An In atom (bonded to 6 O; 2.55 Å from the defect) at interstitial H (charge -1; as a hydroxyl; nearest metals In at 2.5 Å, In at 2.5 Å, In at 2.8 Å, Zn at 2.8 Å and In at 3.0 Å) in melt-quenched amorphous InGaZnO4 (quench rate 270 K/ps) was studied in LAK on r2SCAN geometries (remark: such values missed their lab check, which had only other elements; a learned potential made the glass; metals trap two of the electrons, and in HSE06 such forms are almost never as stable as charge +1), where its ¹¹⁵In quadrupolar coupling constant C_Q equals -183 MHz.